DFT results

HSE06 on r²SCAN geometries run on amorphous In-Ga oxide (In:Ga = 3:1), O atom (bonded to 2 In and 1 Ga at 1.84 to 2.14 Å), defect-free, quenched sample 6 (remark: such values missed their lab check; a learned potential made the glass) finished: C_Q(¹⁷O) = 4.83 MHz
r2SCAN meta-GGA run on one chlorine atom introduced into the amorphous W64B20N16 structure, in one cell, at the highest saddle of the easiest endless path, with nearby atoms W 2.22, W 2.27, W 2.31, W 2.44, N 2.53, N 2.55, W 2.57 Å away, without zero-point energy (remark: not checked against measurements; a most stable site has a host atom moved to another place, and a lower one may have been missed; an unconverged hop may be higher; for H in metallic glasses such barriers are mostly above the measured ones; a learned potential made the glass) finished: activation energy of the diffusion coefficient = 5.05 eV
optB88-vdW on rev-vdW-DF2 geometries run on clean Rh(111), ordered monolayer of the phosphonic acid C11H26NO3P (R-PO(OH)2 → RPO3H* + ½ H2, R = 11-aminoundecyl), 2-molecule cell, 4.6 molecules/nm² (remark: not checked against measurements) finished: monolayer formation energy per molecule from the uncoated substrate and the vapor (negative values favorable) = -2.95 eV
r2SCAN meta-GGA run on Pt (Fm-3m), migration of the S interstitial, highest-energy TS for 3D migration, S neighbors: 5 Pt (remark: run without spin, though r2SCAN would give the crystal moments) finished: lower vibrational energy ħω of S perpendicular to the migration path (host atoms fixed) = 57 meV, higher S vibrational frequency ħω normal to the jump path in a rigid host lattice = 66 meV
harmonic transition-state theory on RPBE//rev-vdW-DF2 run on the reaction HCOOH* → CHOH* + O* on Ir(111) precovered with 1.9 hfac per nm², 1.61 nm² cell, hfac: hexafluoroacetylacetonate (remark: the reactant is unbound in this method, so this means little) finished: log10 k_fwd (s⁻¹) at 200 °C = -4.7, log10 k_fwd (s⁻¹) at 300 °C = -1.9, log10 k_fwd (s⁻¹) at 400 °C = 0.1
RPBE//r²SCAN+rVV10 run on MgF2 surface with (110) orientation, ligand transfer F* + Al(CH3)3 → CH3* + AlF(CH3)2, which hands CH3 to a top Mg atom (originally bonded to 5 F; already with 1 CH3 in place of as many F), periodic surface cell, 1.58 nm² in area (remark: r2SCAN+rVV10 missed its lab check on barriers; no saddle was found; the barrier may be largely the molecule's release from another site; the product has a lower form) finished: reaction barrier with respect to the adsorbed reactant = 2.14 eV
r²SCAN ΔSCF on r²SCAN+rVV10 geometries run on amorphous InGaZnO4 with 6.9 OH per nm², C atom (in C4H13N2OTi; bonded to 3 H and N; one of 4 alike) of the adsorbed product of the step O-Ti(NMe2)3* + H2O → O-Ti(NMe2)2(OH)* + HNMe2 (earlier: Ti(NMe2)4 binds at O-H and loses NMe2 as HNMe2), coverage 0.86 per nm² (remark: its lab check passed, but had no case like this; one small patch, and a learned potential made the glass; the surface is metastable, as it has a lower form; the product may have lower forms) finished: C 1s BE (vs. E_vac of the adsorbate-free surface, one-point calibration to experiment) = 290.48 eV
one-shot HSE06 on r²SCAN+rVV10 orbitals and geometries run on 6-cation-layer (0001) free-standing slab of La2O3 in the hexagonal P-3m1 phase, indexed on a 3.9 × 3.9 × 6.1 Å cell, 2×2 cell, bare, doped with 1 Si for La and 1 N for O per 53 Å² cell, dopants in the outermost cation layer (remark: not checked against measurements; includes a lasting rearrangement of the host) finished: solution energy (taking up α-cristobalite and NH3 and giving off hexagonal La2O3 and H2O) = 1.311 eV per Si
RPBE on r²SCAN geometries run on Ta (P42/mnm), Li migration by the interstitial mechanism (remark: the same calculation in r2SCAN missed its lab check) finished: highest saddle-point energy relative to the substitutional solute = 2.21 eV
HSE06 on r²SCAN geometries run on gallium zinc oxide (amorphous, 5 Ga per 1 Zn), Ga atom (with a share of the trapped electrons; neighbours O at 1.84, 1.87 and 1.98 Å; nearest metal Ga at 2.43 Å; 1.54 Å from the defect) at an O vacancy holding one H (charge -1; as H on metal; the missing O was bonded to 3 Ga; nearest metals Ga at 1.5 Å, Ga at 1.5 Å, Ga at 1.8 Å, Ga at 3.3 Å and Ga at 3.5 Å) (remark: such values missed their lab check; a learned potential made the glass; metals trap two of the electrons) finished: ⁷¹Ga QCC (C_Q) = 21.4 MHz, asymmetry parameter of the nuclear quadrupole interaction = 0.76
RPBE//rev-vdW-DF2 run on NH3 adsorbed on Ru(10-15) precovered with 0.6 cymene per nm², 1.69 nm² cell, cymene: p-cymene (remark: the same calculation in rev-vdW-DF2 missed its lab check on clean surfaces; the search may have missed a lower arrangement of the layer) finished: adsorption energy E_ads (negative = bound) = -0.71 eV
LAK on r²SCAN geometries run on indium zinc oxide (amorphous, 1 In per 2 Zn), O atom (neighbours In at 2.10 Å (which has 6 O), In at 2.16 Å (5 O), In at 2.17 Å (6 O); 3.9 Å from the defect) at an O vacancy holding one H (charge -1; as H on metal; the missing O was bonded to 1 In and 3 Zn; nearest metals Zn at 1.9 Å, Zn at 2.1 Å, In at 2.3 Å, Zn at 2.4 Å and Zn at 2.8 Å) (remark: such values missed their lab check; a learned potential made the glass; it may ionize in a larger cell; metals trap two of the electrons, and in HSE06 such forms are almost never as stable as charge +1; the sign means little, as η is near 1) finished: C_Q(¹⁷O) = -3.29 MHz, asymmetry parameter of the nuclear quadrupole interaction = 0.91
PBEsol on HSE06 geometries run on zinc-blende AsGa, nearest-neighbor O_As–Sn_Ga pair, charge +1, spin 1/2, about C3v symmetry, nucleus: As with 4 Ga at 2.44 to 2.46 Å, 4.81 Å from the atom with the most spin, mean of 3 alike (remark: this charge is never the stable one; the isotropic part lacks core polarization; in a test radical the isotropic part was over 25% off the all-electron value) finished: Fermi contact hyperfine constant of ⁷⁵As = -1.72 MHz, b(⁷⁵As) (anisotropic hf term, A∥ = a + 2b) = 1.56 MHz
transition-state theory on rev-vdW-DF2//r²SCAN+rVV10 run on germanium (100)-(2×1) with a single hydrogen on each dimer atom, etch step I(g) → I (on its neighbour Ge), with the surface's Ge-Ge (the named bond) parted, and Ge-H formed (the first reaction of I• near the Ge-Ge dimer bond of (*Ge)2(*GeH)GeI), periodic surface cell, 1.28 nm² in area (remark: r2SCAN+rVV10 missed its lab check on barriers; a barrierless path may exist; another bond may react more easily; semilocal DFT tends to lower or remove radicals' barriers) finished: log10 of the rate constant (s⁻¹) from the adsorbed state at 25 °C = 9.1, log10 of the rate constant (s⁻¹) from the adsorbed state at 250 °C = 10.6, log10 of the rate constant (s⁻¹) from the adsorbed state at 600 °C = 11.3
r2SCAN meta-GGA run on amorphous In-Ga-Zn-O (In:Ga:Zn = 3:1:1), In atom (with a share of the trapped electrons; neighbours O at 2.14, 2.16, 2.24 and 2.30 Å; nearest metal In at 2.91 Å; 1.85 Å from the defect) at an O vacancy with one H 3.4 Å away (charge -1; as H on metal; the missing O was bonded to 2 In, 1 Ga and 1 Zn; the metals nearest to the vacant site are In at 1.9 Å, In at 1.9 Å, In at 2.5 Å, Zn at 2.5 Å and Ga at 3.3 Å) (remark: not checked against measurements; a learned potential made the glass; metals trap two of the electrons, and in HSE06 such forms are almost never as stable as charge +1; without the cell's charged background, about 0.2 eV higher per unit of positive charge; with the core hole its sign may differ) finished: initial-state In 1s core-level shift (CLS) from the mean In binding energy in the defect-free film = 0.30 eV, initial-state In 1s core-level binding energy shift relative to the same atom in the defect-free structure = 0.25 eV
RPBE//rev-vdW-DF2 run on reaction MoI4(g) + 10/3 SiH3N(CH3)2(g) → MoSi2(s) + 4/3 SiI3N(CH3)2(g) + 2 CH3NCH2(g) + 6 H2(g) (remark: this method missed its lab check, putting depositions too far uphill) finished: ΔE_elec of reaction = -0.44 eV, reaction Gibbs energy at 200 °C with all gaseous species at partial pressures of 1 bar = -3.46 eV, reaction Gibbs energy at 300 °C with all gaseous species at partial pressures of 1 bar = -3.99 eV, reaction Gibbs energy at 400 °C with all gaseous species at partial pressures of 1 bar = -4.52 eV
r²SCAN ΔSCF run on amorphous In-Ga-Zn-O (In:Ga:Zn = 5:1:3), In atom (with a share of the trapped electrons; neighbours O at 2.15, 2.26, 2.27, 2.31 and 2.49 Å; nearest metal Zn at 2.87 Å; 2.91 Å from the defect) at interstitial H (charge -1; as a hydroxyl; nearest metals Zn at 2.3 Å, Zn at 2.4 Å, In at 2.5 Å, Zn at 2.7 Å and Ga at 2.8 Å) (remark: not checked against measurements; a learned potential made the glass; the structure isn't a minimum in HSE06; it may ionize in a larger cell; metals trap two of the electrons, and in HSE06 such forms are almost never as stable as charge +1; includes a lasting rearrangement of the glass; without the cell's charged background, about 0.2 eV higher per unit of positive charge) finished: In 3d XPS binding energy shift vs. the mean over In atoms in the defect-free film = -0.53 eV
r²SCAN+rVV10 run on polar o-phase (Pca21) Hf0.5Zr0.5O2(001) with RuAl(110) top and bottom contacts shorted together, 8 cation planes thick, ordered alloy, CsCl-type RuAl strained to fit the film, abrupt single-domain model, polarization counted from cubic fluorite, with 1/2 O removed and 1/2 N added for each outermost cation at its top interface, polarized away from the top interface, at the interface that the polarization points away from (remark: not checked against measurements) finished: height of the film's outermost O atom relative to its last cation plane = 1.73 Å
r²SCAN+rVV10 run on clean Mo(110), surface Mo atom (bonded to 10 Mo, and to I of the adsorbate; level with the adsorbate-free surface's top heavy atom; one of 9 alike) beside reacted SiI4 (split into Si (on Mo) and 4 × I (on Mo)), adsorption density 0.89 nm⁻² (remark: other products may be lower) finished: smallest bonded Mo–Mo distance = 2.65 Å, longest Mo–Mo bond = 3.16 Å, substrate–adsorbate bond distance d(Mo–I) = 2.82 Å
r²SCAN+rVV10 run on β-Si3N4(10-10) with surface group densities of 4.5 nm⁻² for NH2 and 4.5 nm⁻² for NH, etch step (*N)3Si(OH) + H2O(g) + H2O(g) → (*N)2Si(OH)2 + *NH + H2O(g) (H2O breaking the Si-N back bond, with a second H2O as the proton's relay), simulation box with 1.32 nm² in-plane area finished: slab HOMO energy vs. vacuum before the reaction step = -4.98 eV, lowest unoccupied level of the slab relative to the vacuum level before reaction = -0.76 eV, Δμz per cell (TS − initial surface, z pointing out of the surface) = 0.23 e Å
r²SCAN on r²SCAN+rVV10 geometries run on clean Al(111), O atom (in H2O; bonded to 2 H, and to Al of the surface) of reacted H2O2 (split into H2O (on Al) and O (on Al)), adsorption density 0.91 nm⁻² (remark: other products may be lower) finished: ground-state partial charge on O from Bader analysis = -1.36 e, final-state Bader charge of O, including the core-hole charge = -1.24 e, screening electrons gained by the adsorbate with the core hole (Bader count, which overstates charge transfer) = 0.75
transition-state theory on r²SCAN on r²SCAN+rVV10 geometries run on a-GeO2, one NH3 molecule (remark: not checked against measurements; a learned potential made the glass; uncertain by an order of magnitude or more; a real film may be far more permeable; in some cells a lower path may be missing, or one of the path's saddles is unconfirmed, so the barrier may be too low) finished: 5-cell median of log₁₀ permeability at 200 °C in the dilute limit, with permeability in mol·m/(m²·s·Pa) = -20.3, 5-cell median of log₁₀ permeability at 400 °C in the dilute limit, with permeability in mol·m/(m²·s·Pa) = -18.9
ωB97M-V/SMD//B3LYP-D4 run on Si-N bond scission by aqueous H3PO4 in SiF3-NHSi(NH2)3 (a model cluster for Si3N4), associative attack at 1 molar etchant, with 3 more water molecules included explicitly (remark: this method missed its lab check) finished: Gibbs free energy of the product complex relative to the separated reactants at 25 °C = -56.8 kJ/mol
LAK on r²SCAN geometries run on amorphous In2O3, O atom (bonded to 4 In; 3.12 Å from the defect) at an O vacancy holding two H (charge 0; as two H on metals; the missing O was bonded to 4 In; nearest metals In at 2.1 Å, In at 2.2 Å, In at 2.4 Å, In at 2.9 Å and In at 3.9 Å) (remark: such values missed their lab check; a learned potential made the glass) finished: C_Q(¹⁷O) = 3.53 MHz
PBEsol on HSE06 geometries run on HfO4Zr (Pc), Au_Hf defect, polar orthorhombic phase, Hf and Zr in alternate (001) planes, charge -2, spin 1/2, about C1 symmetry, nucleus: O with 2 Zr at 2.10 to 2.30 Å and 2 Hf at 2.15 to 2.23 Å, 4.46 Å from the atom with the most spin finished: a_iso(¹⁷O) = -3.82 MHz, uniaxial hyperfine constant b of the oxygen-17 nucleus (A∥ = a + 2b) = -1.84 MHz, ¹⁷O quadrupole coupling constant = -1.36 MHz, spin density integrated over the atom's Voronoi cell = 0.012 electrons
harmonic transition-state theory on RPBE//rev-vdW-DF2 run on the reaction Co(acac)2* → Co(CH3C(O)CHC(CH2)O)(acac)* + H* on Co/Si-terminated CoSi(100) precovered with 2.6 N(CH3)2 per nm², 1.56 nm² cell, acac: acetylacetonate (remark: may be too fast, as any rise to the separated fragments isn't counted) finished: decadic logarithm of the reactive sticking coefficient at 300 °C in the absence of blocking by the layer = -35.3
r2SCAN meta-GGA run on amorphous In-Ga-Zn oxide (In:Ga:Zn = 1:4:1), O atom (bonded to 1 In, 1 Ga and 1 Zn; 2.57 Å from the defect) at interstitial H (charge -1; as a hydroxyl; nearest metals Ga at 2.5 Å, Ga at 2.6 Å, In at 2.8 Å, Ga at 2.8 Å and Ga at 3.6 Å) (remark: such values missed their lab check; a learned potential made the glass; metals trap two of the electrons, and in HSE06 such forms are almost never as stable as charge +1) finished: C_Q(¹⁷O) = 5.29 MHz, asymmetry parameter of the nuclear quadrupole interaction = 0.33
HSE06 on r²SCAN geometries run on amorphous In-Ga-Zn-O (In:Ga:Zn = 10:1:1), O atom (bonded to 3 In; 1.79 Å from the defect) at interstitial H (charge +1; as a hydroxyl; nearest metals Zn at 2.5 Å, In at 2.8 Å, In at 2.9 Å, In at 3.0 Å and In at 3.0 Å) (remark: such values missed their lab check; a learned potential made the glass; the structure isn't a minimum in HSE06; includes a lasting rearrangement of the glass) finished: C_Q(¹⁷O) = -4.21 MHz
r2SCAN meta-GGA run on substitutional phosphorus on an titanium site in a-Ti42Si8N50, mean of the per-site values (remark: not checked against measurements; a learned potential made the glass) finished: E_sub (vs. bulk P and bulk Ti) = 3.38 eV
PW6B95-D3(BJ)//ωB97X-D3(BJ) run on complex between the products InClI2 and HCl of the gas-phase InCl2I + HI protolysis, multiplicity = 1 (remark: not checked against measurements) finished: relative enthalpy at 298 K (vs. separated reactants) = -55.1 kJ/mol
HISS run on α-GaN, nearest-neighbor Li_Ga–Zn_Ga pair, total spin moment of 2 μB in the -1 charge state and 1 μB in the -2 charge state (remark: the pair isn't bound at some charges; this method missed its lab check) finished: (-/2-) charge transition level above the VBM = 1.44 eV, (-/2-) charge transition level below the CBM = 2.62 eV
r2SCAN meta-GGA run on CdSe (F-43m), under uniaxial tension along [100], all other stress components relaxed (remark: past the first instability in r2SCAN) finished: σ_true at 42.5% tensile strain = 18.3 GPa, σ_true at 45% tensile strain = 18.7 GPa, σ_true at 47.5% tensile strain = 18.9 GPa, σ_true at 50% tensile strain = 18.7 GPa, σ_true at 52.5% tensile strain = 17.6 GPa